Computed values

| Compound | Space group | Case | Functional | Formation enthalpy [eV atom⁻¹] |
|---|---|---|---|---|
| BaMoS3 | Pnma | no spin | r²SCAN | -1.36 |
| Mn2O6Rh | P-31m | - | r²SCAN | -1.60 |
| BiMoO5Sm | P-1 | - | r2SCAN+rVV10 | -2.46 |
| CoCrSi | Pnma | - | r²SCAN | -0.38 |
| CaFeO4Sc | P21/m | - | r2SCAN+U | -2.97 |
| Al3B8LiMn8 | P2/m | - | r²SCAN | -0.35 |
| Bi2GaZr5 | Pnma | - | r2SCAN+rVV10 | -0.56 |
| AlInNi2O5 | P21/m | - | r2SCAN+U | -2.00 |